Crystal, Symmetry, System, Method, Remark, Result
trigonal Al₃InP₄, "P3m1, trigonal", +4.5% shear strain between [0001] and [1-100], HISS, -, calculated smallest direct gap 2.841 eV
K3LaBr6, C2/m, -, r2SCAN+D3(BJ)-ATM, doubtful: it includes the strain energy of another functional's geometry, energy of formation -2.25 eV per atom